First-principles data

Task: estimate the transition-state theory on HSE06-D3(BJ)//r2SCAN+rVV10 with a ωB97M-V cluster correction result for the etch step (*Si)2(*SiCl)SiCl + HCl(g) → (*Si)2SiCl2 + *SiHCl (HCl breaking the Si-Si dimer bond; biaxially strained by -2%) on (2×1)-reconstructed Si(100) surface with each dimer atom capped by a single Cl (A_cell = 1.14 nm²) (remark: r2SCAN+rVV10 missed its lab check on barriers).
Answer: log10(r/s⁻¹) for barrier crossing per vacant site from the gas at 1 Torr and 25 °C -29.6, log10(r/s⁻¹) for barrier crossing per vacant site from the gas at 1 Torr and 250 °C -15.8, log10(r/s⁻¹) for barrier crossing per vacant site from the gas at 1 Torr and 600 °C -8.4, log base 10 of the per-second reaction rate constant of the adsorbed species at 25 °C -23.5 and log base 10 of the per-second reaction rate constant of the adsorbed species at 250 °C -9.0

Q: What does transition-state theory on rev-vdW-DF2//r2SCAN+rVV10 give for the etch step (*O)SiF3 + HF(g) → *OH + SiF4(g) (HF breaking the last Si-O back bond, with a neighbouring group of the surface as the proton's relay; once the site has reacted with 2 HF) on amorphous SiO2 with 4.1 OH per nm² (at a site where one Si atom starts bonded to F at 1.56, F at 1.57, F at 1.57, O at 1.60 Å, 1.45 nm² cell) (remark: r2SCAN+rVV10 missed its lab check on barriers; a lower path may exist; one patch of a glass that a learned potential made; one site of one small amorphous model; the surface is metastable, as it has a lower form)?
A: The log10(rate/s⁻¹) per free site, from the gas at 1 Torr and 25 °C is -2.0, the log10(rate/s⁻¹) per free site, from the gas at 1 Torr and 250 °C is -0.6, the log10(rate/s⁻¹) per free site, from the gas at 1 Torr and 600 °C is 0.2, the log10 of the kinetic constant in s⁻¹ for the adsorbed molecule passing over the barrier at 25 °C is -1.0, the log10 of the kinetic constant in s⁻¹ for the adsorbed molecule passing over the barrier at 250 °C is 4.2 and the log10 of the kinetic constant in s⁻¹ for the adsorbed molecule passing over the barrier at 600 °C is 7.0.